Simulation summary

We ran HSE06+D3(BJ) on an O vacancy near the interface of amorphous Al₂O₃ on one-layer MoS₂ (6.2 Å from interface 1 in a-Al₂O₃, coordinated by 3 Al) (remark: one site in one model; one charge is only metastable; a nearby site is lower; a lower state of another sort isn't counted; includes a wider rearrangement of the stack; not converged with the cell's size; a lower structure may be missing; this method missed its lab check) and found that its transition level above valence band of monolayer MoS2 (+2/+1) is 3.35 eV, its transition level below conduction band of monolayer MoS2 (+2/+1) is -1.23 eV, its transition level above valence band of amorphous Al2O3 (+2/+1) is 4.17 eV, its transition level below conduction band of amorphous Al2O3 (+2/+1) is 1.27 eV, its transition level above valence band of monolayer MoS2 (+2/0) is 2.93 eV and its transition level below conduction band of monolayer MoS2 (+2/0) is -0.81 eV.
When a near-interface Mo vacancy in the amorphous HfO₂/monolayer MoS₂ stack (3.1 Å into monolayer MoS₂ from interface 2, site bonded to 6 S) is calculated with HSE06+D3(BJ) (remark: one site in one model; not converged with the cell's size; a broken-symmetry spin state; this method missed its lab check), the transition level above valence band of monolayer MoS2 (+4/+3) is 0.36 eV, the transition level below conduction band of monolayer MoS2 (+4/+3) is 1.76 eV, the transition level above valence band of amorphous HfO2 (+4/+3) is 1.28 eV, the transition level below conduction band of amorphous HfO2 (+4/+3) is 4.28 eV, the transition level above valence band of monolayer MoS2 (+3/+2) is 0.63 eV and the transition level below conduction band of monolayer MoS2 (+3/+2) is 1.49 eV.
When a near-interface Mo vacancy in the amorphous SiO₂/monolayer MoS₂ stack (3.1 Å into monolayer MoS₂ from interface 2, site bonded to 6 S) is calculated with HSE06+D3(BJ) (remark: one site in one model; includes a wider rearrangement of the stack; the carrier is trapped on other atoms nearby; not converged with the cell's size; this method missed its lab check), the transition level above valence band of monolayer MoS2 (+1/0) is 0.25 eV, the transition level below conduction band of monolayer MoS2 (+1/0) is 1.87 eV, the transition level above valence band of amorphous SiO2 (+1/0) is 3.03 eV, the transition level below conduction band of amorphous SiO2 (+1/0) is 4.44 eV, the transition level above valence band of monolayer MoS2 (0/-1) is 0.82 eV and the transition level below conduction band of monolayer MoS2 (0/-1) is 1.30 eV.